ScAuSi (space group F-43m)
functional: the relaxation of a second structure type (r2SCAN)
DFT energy gap difference (ZrBeSi-type minus starting phase): -0.48 eV
relative volume change on going to the ZrBeSi-type phase: -6.1 %

ScNiAs (space group F-43m)
functional: the relaxation of a second structure type (r2SCAN)
DFT energy gap difference (ZrBeSi-type minus starting phase): -0.58 eV
relative volume change on going to the ZrBeSi-type phase: -1.6 %

ZrNH (space group No. 189)
functional: the relaxation of a second structure type (r2SCAN)
DFT energy gap difference (ZrBeSi-type minus starting phase): 0.11 eV
relative volume change on going to the ZrBeSi-type phase: -2.8 %

NaMgSb (space group No. 216)
functional: the relaxation of a second structure type (r2SCAN)
DFT energy gap difference (ZrBeSi-type minus starting phase): -0.80 eV
relative volume change on going to the ZrBeSi-type phase: -4.4 %